| Compound | Space group | Functional | Remark | Result |
|---|---|---|---|---|
| ScGaO₃ | P6₃cm, no. 185 | r2SCAN+rVV10 | - | bulk elastic modulus 202 GPa |
| ZnBeSi2N4 | I-4 | DD-RSH-CAM with spin-orbit coupling | - | calculated band-gap energy 5.60 eV |
| Pd(AsF₆)₂ | P-1, no. 2 | r2SCAN+rVV10 | - | largest atom-resolved magnetic moment 1.47 μ_B; μ_0M_s 0.00 T; ferromagnetic stabilization energy relative to the lowest competing magnetic order -1 meV per magnetic atom |
| CoIn₂ | Fddd, no. 70 | DFT (PBEsol) | - | shear modulus G 35 GPa; E-modulus 94 GPa |
| inverse Heusler Fe₂CoSi(110) surface | - | DFT (r2SCAN) | - | workfunction 4.78 eV |
| Sr₂Cd₃Ga(20-1) surface | Cm, no. 8 | RPBE | on the first side of (20−1), next to Cd, Ga and Sr | DFT-RPBE N₂ dissociation barrier relative to the adsorbed molecule 2.59 eV; dissociative adsorption barrier of gas-phase N₂ (RPBE) 2.46 eV; E_ads(dissociated N₂, adjacent fragments, RPBE) 1.08 eV; N₂ dissociation TS energy (RPBE) 2.463 eV |
| Ta₃In | Pm-3n, no. 223 | DFT (PBEsol) | - | calculated band-gap energy 0.00 eV |
| MgZnS₂ | P-4m2, no. 115 | the study of doping limits (r2SCAN, against HSE06's band edges) | - | n-type doping limit below the CBM 0.02 eV; p-type pinning level E_pin − E_VBM 0.19 eV |